Calculated properties

Crystal, System, Theory, Remark, "Energy change from the stoichiometric interface (relative to N2 at 0 K, uncorrected) [eV per N removed]"
Pt(111)/w-Al₀.₆₇Sc₀.₃₃N(0001)/Pt(111) capacitor in short circuit, "8 cation planes thick, ordered alloy with zigzag chains of the rarer cation, fcc Pt strained to fit the film, abrupt single-domain model, with 1/3 N removed for each outermost cation at its top interface, polarized toward the top interface", r²SCAN+rVV10, not checked against measurements; includes any change in the interface's reconstruction, 2.31